CaCu2O3 in Pmmn, #59, Sb-for-Cu substitution, 1/16 substitution / GGA-PBEsol / near-Fermi-level density of states (DOS, window half-width ≈ 0.4 eV): 0.313 states/eV per atom